Simulation summary

[HSE06 + SOC] In0.3125Ga0.6875As/In0.6875Ga0.3125P on InP(001): conduction band offset of In0.6875Ga0.3125P with respect to In0.3125Ga0.6875As = 0.361 eV, valence band offset of In0.3125Ga0.6875As with respect to In0.6875Ga0.3125P = 0.380 eV, theoretical band gap of In0.3125Ga0.6875As = 0.589 eV, theoretical band gap of In0.6875Ga0.3125P = 1.33 eV
[a dielectric-dependent hybrid + SOC] SrHfO3/KTaO3 heterojunction, coherently strained to (001)-oriented Sr0.5Pb0.5Hf0.5Sn0.5O3 (remark: this method failed a lab check: barrier for electrons): conduction band offset of KTaO3 with respect to SrHfO3 = -2.36 eV
[HSE06 + SOC] InAs/In0.5Al0.5As heterojunction, coherently strained to (001)-oriented InAs: conduction band offset of In0.5Al0.5As with respect to InAs = 0.621 eV, valence band offset of InAs with respect to In0.5Al0.5As = 0.107 eV, theoretical band gap of InAs = 0.300 eV, theoretical band gap of In0.5Al0.5As = 1.03 eV
[HSE06 + SOC] AlSb/AlAs0.1875Sb0.8125 heterojunction, coherently strained to (001)-oriented GaSb: conduction band offset of AlAs0.1875Sb0.8125 with respect to AlSb = -0.113 eV, valence band offset of AlSb with respect to AlAs0.1875Sb0.8125 = 0.0975 eV, theoretical band gap of AlSb = 1.46 eV, theoretical band gap of AlAs0.1875Sb0.8125 = 1.44 eV